WC-type niobium nitride, gold incorporated on the niobium sublattice, substituted fraction x = 1/27 / r2SCAN (remark: doubtful: the average over energy may be far from the value at the Fermi level itself, and can even change the other way) / electronic density of states near the Fermi level (within about 0.4 eV): 0.117 states/eV per atom
Ti2NbSi3C6 (space group #156), neutral silicon vacancy defect (site 2 of 3), cell size N_atoms = 48 / HSE12s / electronic density of states near the Fermi level (within about 0.4 eV): 0.083 states/eV per atom
NiV3Ta2 (space group #166), neutral nickel vacancy defect, cell size N_atoms = 24 / HSE06 / electronic density of states near the Fermi level (within about 0.4 eV): 0.831 states/eV per atom
Ti5O (space group #15), neutral titanium vacancy defect (site 1 of 3), cell size N_atoms = 36 / SG4 / electronic density of states near the Fermi level (within about 0.4 eV): 0.955 states/eV per atom
CuIr3 (space group #123) / mBEEF / electronic density of states near the Fermi level (within about 0.4 eV): 0.791 states/eV per atom
ScPt3Ga3 (space group R-3) / r²SCAN+rVV10 / electronic density of states near the Fermi level (within about 0.4 eV): 0.265 states/eV per atom
Cu6LaSi2 (space group #123), neutral copper vacancy defect (8-fold site), cell size N_atoms = 36 / PBEsol / electronic density of states near the Fermi level (within about 0.4 eV): 0.361 states/eV per atom
Pt2CoIrLa6 (space group #146), yttrium incorporated on the lanthanum sublattice (site 2 of 2), substituted fraction x = 1/24 / PBEsol / electronic density of states near the Fermi level (within about 0.4 eV): 0.779 states/eV per atom